Simulation summary

According to B2GP-PLYP-D3(BJ)//ωB97X-D3(BJ), the gas-phase dissociation Al(iBu)2 → Al(iBu) + iBu (remark: not checked against measurements) has a bond dissociation energy at 0 K of 1.78 eV.

At the PBE0-D3(BJ)//ωB97X-D3(BJ) level, the GaCl3 + CO dissociation channel of the isolated GaCl3(CO) molecule (remark: not checked against measurements) shows a bond dissociation energy at 0 K of 0.34 eV.

At the PBE0-D3(BJ)//ωB97X-D3(BJ) level, the vapor-phase elimination of atomic Br from SBr2 to give SBr (remark: not checked against measurements) shows a bond dissociation energy at 0 K of 2.10 eV.

According to PBE0-D3(BJ)//ωB97X-D3(BJ), the gas-phase dissociation InMe(tBu) → InMe + tBu (remark: not checked against measurements) has a bond dissociation energy at 0 K of 0.61 eV.